{"compound": "tetragonal NbMo₄Ge₁₀", "space_group": "No. 139", "method": "r²SCAN", "formation energy from the elements [eV per atom]": -0.13}
{"compound": "tetragonal aluminum arsenate", "space_group": "No. 109", "method": "HSE", "calculated smallest direct gap [eV]": 2.90, "calculated Eg (with SOC) [eV]": 2.90}
{"compound": "trigonal CsLuW₂O₈", "space_group": "No. 164", "method": "HSE", "calculated smallest direct gap [eV]": 6.34, "calculated Eg (with SOC) [eV]": 6.17}
{"compound": "monoclinic SiO(O₂)", "space_group": "No. 15", "method": "r²SCAN", "G [GPa]": 28, "E-modulus [GPa]": 71}
{"compound": "trigonal WMo₂O₆", "space_group": "No. 150", "method": "r²SCAN+U", "G [GPa]": 83, "E-modulus [GPa]": 218}
{"compound": "tetragonal Pb₃HgTi₄O₁₂", "space_group": "No. 107", "method": "r²SCAN", "net magnetization [μB per atom]": 0.00}
{"compound": "WMo3Re4", "space_group": "C2", "method": "isotropic Eliashberg theory in r²SCAN", "Tc (iso. Eliashberg, r2SCAN) [K]": 17.7}
{"compound": "hexagonal YMgAl(112̄0) surface", "space_group": "No. 194", "method": "GGA-PBEsol", "surface formation energy [J/m²]": 1.15}